Computed values

When a (101)-oriented surface of PdNiCu4 intermetallic (space group P4/mmm) (film thickness 10.2 Å) is calculated with r2SCAN, the mean nearest-neighbour distance is 2.457 Å, the film thickness t from the outermost nuclear positions is 9.187 Å and the shortest interatomic distance d_min is 2.397 Å.

We ran HSE06 on the (010) surface of Zr5NbC6 (space group C2/m) (9.8 Å film) and found that its density of states within about 0.2 eV of the Fermi energy is 0.233 states/eV per atom.

We ran PBEsol on delta-Al3Ni2 (space group P-3m1) and found that its lattice constant a is 3.993 Å and its cell length c is 4.883 Å. As measured, it has a = 4.04 Å (δ, hP5).

We ran PBEsol on Sr substituting for La (next to 8 La, 2 Ru and 2 Sn) in La4RuSn (space group C2/c) (1 in 16) (remark: doubtful: the cells may differ in a second way, such as a distortion that only some of them made, so their differences needn't come from the stated change) and found that its substitution energy is 0.37 eV.

When a Pt atom occupying an Ir lattice site (PtIr) (6-fold site) in iridium nickel silicide (Ir3Ni5Si8) (space group Cm) (1 of 6 replaced) is calculated with HSE06, the substitution energy is 0.33 eV.

When a (10-11)-oriented surface of hafnium sulfide (Hf2S) (space group P6_3/mmc) (film thickness 5.6 Å) is calculated with PBEsol, the work function φ is 4.13 eV.

We ran PBEsol on P substituting for Ge in GeSi7 (space group Pmn21) (1 in 4) (remark: doubtful) and found that its substitution energy is 0.09 eV.

We ran LDA on a Co atom occupying a Fe lattice site (CoFe) in iron zinc tin oxide (FeZnSn2O6) (space group R3) (1 of 4 replaced) and found that its density of states within about 0.4 eV of the Fermi energy is 0.400 states/eV per atom, its spin polarization P close to the Fermi level is -96.65 %, its net magnetic moment of the simulation cell (spin only) is 15.27 μB and its highest spin magnetic moment among all atomic sites is 3.678 μB.

We ran r²SCAN+SOC on a neutral Ta-on-W antisite (TaW) (8-fold site) in Ta5W4Pd intermetallic (space group P4/mmm) (40-atom cell, chemical potentials of the pure elements) (remark: doubtful: it includes the strain energy of another functional's geometry) and found that its formation energy E_f is 0.16 eV.

We ran r²SCAN+rVV10 on a (100)-oriented surface of CoPdNi intermetallic (space group C2/m) (film thickness 10.6 Å) and found that its surface energy is 2.25 J m-2.

When a neutral Zn vacancy (VZn) in HfNbZn2 intermetallic (space group P4/mmm) (cell size N_atoms = 32) is calculated with HSE06, the density of states within about 0.4 eV of the Fermi energy is 0.478 states/eV per atom.

When a (001)-oriented surface of calcium manganese fluoride (CaMnF6) (space group Fm-3m) (film thickness 4.0 Å) is calculated with PBEsol, the surface energy is 0.35 J m-2.

We ran r2SCAN on a neutral B interstitial defect (B_i) in Hf4Ir3Zn intermetallic (space group I4/mmm) (cell size N_atoms = 32) and found that its density of states within about 0.4 eV of the Fermi energy is 0.506 states/eV per atom.

When C3In2N3Zr8 (space group P-3m1) is calculated with vdW-DF-cx, the density of states within about 0.4 eV of the Fermi energy is 0.272 states/eV per atom.

We ran rev-vdW-DF2 on HfS2SeSnTe (space group P1) and found that its calculated electronic band gap is 0.00 eV.

We ran SevenNet-l3i5+D3(BJ) (machine-learned potential) on palladium platinum tin sulfide (PdPtSn2S8) (space group P-1) and found that its cell volume per atom is 20.2 Å³ per atom.

We ran r2SCAN on In2Al3P5 (space group C2) and found that its aggregate compressional wave velocity VP is 6.377 km/s, its polycrystalline transverse sound velocity is 3.578 km/s and its ΘD (elastic) is 420.4 K.

We ran mBEEF on a P atom occupying a C lattice site (PC) in CHfNZr (space group I-4m2) (1 of 8 replaced) and found that its density of states within about 0.4 eV of the Fermi energy is 0.246 states/eV per atom.

We ran SevenNet-l3i5 (machine-learned potential) on the (11-20) surface of MgHg2ZnS4 (space group R3m) (4.0 Å film) and found that its surface energy is 0.17 J m-2.

We ran r2SCAN on a Pb atom occupying an In lattice site (PbIn) (site 1 of 2) in AsGaInP (space group P2) (1 of 6 replaced) and found that its lattice constant a is 5.794 Å, its unit-cell edge length b is 5.887 Å, its cell length c is 9.142 Å, its mean distance between the dopant and its 4 nearest neighbours is 2.719 Å and its lattice volume change on a per-atom basis is 2.058 %.

We ran r²SCAN+rVV10 on indium lead fluoride (In2PbF4) (space group I4/mmm) and found that its calculated electronic band gap is 0.94 eV.

When a Bi atom occupying a vanadium lattice site (Bi_V) in trirutile O6Ta2V (1 of 4 replaced) is calculated with r²SCAN+rVV10 (remark: not the ground state; doubtful: the moment doesn't fit the electron count, so bands are partly filled on this k-mesh), the net magnetic moment of the simulation cell (spin only) is 8.63 μB and the highest spin magnetic moment among all atomic sites is 2.238 μB.

When Si substituting for Ge in Sr2Au4Al3Ge (space group P-4m2) (1 in 4) is calculated with HSE06, the substitution energy is 0.10 eV.

When a neutral Ru-on-Mo antisite (RuMo) (next to 8 Mo) in Mo8Ru intermetallic (space group I4/mmm) (supercell of 27 atoms, under ruthenium-rich conditions) is calculated with optB88-vdW (remark: doubtful: it includes the strain energy of another functional's geometry), the formation energy E_f is 0.64 eV.

When the (100) surface of Hf2Zr3C5 (space group C2/m) (4.7 Å film) is calculated with HSE06, the work function φ is 3.65 eV.

We ran HSE06 on a Rh atom occupying a Ta lattice site (RhTa) in orthorhombic LaO4Ta (doped with 12.5% rhodium) and found that its lattice constant a is 3.929 Å, its unit-cell edge length b is 14.77 Å, its cell length c is 5.626 Å, its mean distance between the dopant and its 6 nearest neighbours is 1.942 Å and its lattice volume change on a per-atom basis is -0.679 %.

We ran LDA on an Al atom occupying a Cd lattice site (AlCd) (site 1 of 3) in magnesium cadmium mercury sulfide (MgCd3Hg3S7) (space group P1) (1 of 6 replaced) (remark: doubtful: it includes the strain energy of another functional's geometry) and found that its substitution energy is -0.57 eV.

When a Cr atom occupying a Li lattice site (CrLi) (3-fold site) in anticotunnite Li2O (1 of 32 replaced) is calculated with r2SCAN, the net magnetic moment of the simulation cell (spin only) is 5 μB and the highest spin magnetic moment among all atomic sites is 3.671 μB.

We ran PBEsol on a (110)-oriented surface of Pt3Ag5 intermetallic (space group P4/mmm) (film thickness 7.9 Å) and found that its density of states within about 0.2 eV of the Fermi energy is 0.688 states/eV per atom.

When La4Au2Ag3 (space group P-3m1) is calculated with PBEsol, the bulk modulus K is 64 GPa.

When Mn6CoPt (space group P4/mmm) is calculated with PBEsol (remark: doubtful), the density of states within about 0.4 eV of the Fermi energy is 0.871 states/eV per atom, the spin polarization P close to the Fermi level is -6.31 % and the highest spin magnetic moment among all atomic sites is 2.588 μB.

We ran r2SCAN on a S atom occupying a N lattice site (SN) (site 1 of 2) in Hf4N3Si (space group P6_3/mmc) (1 of 18 replaced) and found that its lattice constant a is 3.235 Å, its cell length c is 23.76 Å, its mean distance between the dopant and its 6 nearest neighbours is 2.505 Å and its lattice volume change on a per-atom basis is 2.125 %.